Simulation summary

When GaAl$_7$N$_8$ (space group Cm, no. 8) is calculated with HSE06, the theoretical band gap is 5.24 eV.

We ran r²SCAN on Sc$_4$Ir$_2$Pd (space group R$\bar{3}$m, no. 166) and found that its fraction of the positive contribution to thermal expansion canceled by modes with negative Grüneisen parameters at 300 K (r2SCAN) is 0.00 %, its mean linear thermal expansion coefficient at 300 K within the full quasi-harmonic approximation (r2SCAN) is 9.7 ×10⁻⁶ K⁻¹ and its thermal expansion mismatch (r2SCAN mean α$_L$ at 300 K vs. 21 × 10⁻⁶/K) is 11.7 ×10⁻⁶ K⁻¹.

We ran r2SCAN with independent particles and HSE06's gap, at long wavelengths on SrYScTe$_4$ (space group Pnma, no. 62) and found that its static birefringence Δn (IPA) is 0.071 and its independent-particle refractive index in the long-wavelength limit is 2.85.

We ran r2SCAN+U on Fe4Ti2O9 (space group Cc) and found that its magnetic moment is 0.00 Bohr magnetons per atom.

When Al$_2$TeSe (space group R3m, no. 160) is calculated with G₀W₀@r2SCAN, the fast impact-ionisation onset E$_{onset}$ (electrons, G0W0) is 5.45 eV, the theoretical G₀W₀ QP energy gap taken as input to the ionization rates is 2.18 eV, the fast impact ionisation onset E$_{onset}$ for holes (G₀W₀) is 4.9 eV and the electron lifetime τ(E$_c$ + 15 eV) from G_0W_0 is 0.48 fs.

When HgZn$_2$Se$_3$ (space group Imm2, no. 44) (temperature: 300, bands: hse06, carriers: holes, doping: 19) is calculated with strained cells' stresses (r2SCAN), the longitudinal elastic modulus (AMSET input) is 91 GPa.

When the (10-12) surface of KIr2O6 (space group P-31m) is calculated with r²SCAN, the surface energy per unit area is 0.49 J m⁻².

We ran r²SCAN on Mo$_2$Fe$_{21}$C$_6$ (space group Fm$\bar{3}$m, no. 225) and found that its cell volume per atom is 10.0 Å³ per atom.